[PBEsol] TiNb2C (P63/mmc), (10-10) surface, 5.3 Å film: E_surf = 2.6 J/m²
[r2SCAN] Ti2Mo2CN3 (P3m1), Sn substituting for Ti (next to 3 C and 3 N), 1 in 8 (remark: doubtful: the cells may differ in a second way, such as a distortion that only some of them made, so their differences needn't come from the stated change): average DOS within approximately ±0.4 eV of the Fermi level = 0.349 states/eV per atom, spin polarization near the Fermi level = -0.93 %, net magnetic moment of the simulation cell (spin only) = 3.108 Bohr magnetons
[r²SCAN+D3(BJ)] AgS2 (Fmmm), Cu substituting for Ag, 1 in 10: substitutional energy = -0.2 eV
[r²SCAN+rVV10] tetragonal InNb5 (P4/mmm), (110) face, 9.6 Å film: work function Φ = 4.7 eV
[r²SCAN0+SOC] monoclinic S3Se2TeZn6 (Cm), Te(Se)^0 (site 1 of 2), 36-atom cell: theoretical largest Eg near the Fermi energy = 2.821 eV, theoretical gap between the highest occupied and lowest unoccupied levels = 2.821 eV
[HSE12s] cubic N2Sn (Pa-3), (001) face, 10.2 Å film (remark: doubtful: it includes the strain energy of another functional's geometry): E_surf = 1.7 J/m²
[PBEsol] rhombohedral CdHg2Se5Zn2 (R3m), (11-20) face, 6.3 Å film: E_surf = 0.3 J/m²
[HSE06] TiPt8, (100) film, about 8 Å thick: work function Φ = 5.3 eV
[revPBE0] triclinic Ba4I5P (P-1), Cl(I) (site 3 of 3), 1 in 15: theoretical largest Eg near the Fermi energy = 3.240 eV, theoretical gap between the highest occupied and lowest unoccupied levels = 3.240 eV
[r²SCAN+D3(BJ)] monoclinic ClIZr (C2/m), Br(Cl), 12.5% Br: lattice parameter a = 14.93 Å, cell length b = 3.580 Å, c = 6.416 Å, avg. dopant–NN distance (3 neighbors) = 2.812 Å, volume change per atom = 1.076 %
[PBEsol] RhCu8 (I4/mmm), (110) surface, 21.5 Å film: work function Φ = 4.7 eV
[r2SCAN] In4GaAl3N8 (Cm), neutral N vacancy (site 6 of 8), 32-atom cell, from the pure elements: formation energy = 2.0 eV